Ti2PdNi2 (100) surface (space group P4/mbm), slab thickness = 6.7 Å | DFT-r2SCAN | E_surf: 2.38 J m⁻²
TiNbWAl (110) surface (space group F-43m), slab thickness = 11.2 Å | DFT (LDA) (remark: doubtful: it includes the strain energy of another functional's geometry) | E_surf: 2.57 J m⁻²
YPtGa4 (110) surface (space group Cmcm), slab thickness = 4.1 Å | r²SCAN+SOC (remark: doubtful: it includes the strain energy of another functional's geometry) | E_surf: 1.16 J m⁻²
SrRuAgP (100) surface (space group P4/nmm), slab thickness = 6.0 Å | MACE-MPA-0 (machine-learned potential) | E_surf: 0.93 J m⁻²
CuIn5 (space group I4/mcm), (100) surface, 10.4 Å film | WC (remark: doubtful: it includes the strain energy of another functional's geometry) | E_surf: 0.66 J m⁻²
TiRhCoZn (space group F-43m), (110) surface, 6.2 Å film | DFT-HSE06 (remark: doubtful: it includes the strain energy of another functional's geometry) | E_surf: 2.44 J m⁻²
HfVO4 (001) surface (space group P21/c), slab thickness = 14.6 Å | CHGNet 0.3.0 (machine-learned potential) | E_surf: 0.63 J m⁻²
Sc4FeAl3 (110) surface (space group P4/mmm), slab thickness = 6.8 Å | DFT-PBEsol | E_surf: 1.68 J m⁻²
LaAuO (101) surface (space group P4/nmm), slab thickness = 14.1 Å | DFT (LDA) (remark: doubtful: it includes the strain energy of another functional's geometry) | E_surf: 0.76 J m⁻²
Hf3PtCu2Zn3 (10-10) surface (space group P-62m), slab thickness = 17.7 Å | GAM (remark: doubtful: it includes the strain energy of another functional's geometry) | E_surf: 2.24 J m⁻²
MgAuAg3 (space group Cmcm), (010) surface, 10.4 Å film | DFT-HSE06 (remark: doubtful: it includes the strain energy of another functional's geometry) | E_surf: 0.90 J m⁻²
Mg4Pt5Al (110) surface (space group P4/mmm), slab thickness = 8.3 Å | DFT-HSE06 (remark: doubtful: it includes the strain energy of another functional's geometry) | E_surf: 1.54 J m⁻²
CsCNSe (010) surface (space group Pnma), slab thickness = 6.3 Å | DFT-PBEsol | E_surf: 0.09 J m⁻²
NiAu4Cu5 (110) surface (space group P4/mmm), slab thickness = 8.2 Å | optPBE-vdW (remark: doubtful: it includes the strain energy of another functional's geometry) | E_surf: 1.26 J m⁻²
Sr2AuN (11-20) surface (space group R-3m), slab thickness = 3.8 Å | PET-OMAD-S (machine-learned potential) | E_surf: 0.53 J m⁻²
AgPbAsS3 (space group P21/c), (001) surface, 3.6 Å film | DFT-PBEsol | E_surf: 0.22 J m⁻²
CaYCuTe3 (010) surface (space group P21/m), slab thickness = 8.4 Å | DFT-PBEsol | E_surf: 0.65 J m⁻²
InAl2As2Sb (100) surface (space group I-4m2), slab thickness = 8.5 Å | DFT-HSE06 | E_surf: 0.62 J m⁻²
AgInHfS3 (010) surface (space group Cmcm), slab thickness = 15.0 Å | rMS-RPBEl (remark: doubtful: it includes the strain energy of another functional's geometry) | E_surf: 0.25 J m⁻²
Ba2Rh (101) surface (space group P42/mnm), slab thickness = 7.7 Å | DFT-r2SCAN | E_surf: 0.42 J m⁻²
Ti5GeSb2 (101) surface (space group I4/mcm), slab thickness = 11.5 Å | r²SCAN+D3(BJ)-ATM (remark: doubtful: it includes the strain energy of another functional's geometry) | E_surf: 1.79 J m⁻²
Heusler Co2MnGa (110) surface (space group Fm-3m), slab thickness = 4.0 Å | DFT-r2SCAN (remark: doubtful: it includes the strain energy of another functional's geometry) | E_surf: 2.09 J m⁻²
LaYPdCu (110) surface (space group F-43m), slab thickness = 7.5 Å | DFT-PBEsol | E_surf: 0.99 J m⁻²
Zr2NbAu (110) surface (space group P4/mmm), slab thickness = 7.3 Å | DFT-HSE06 (remark: doubtful: it includes the strain energy of another functional's geometry) | E_surf: 1.83 J m⁻²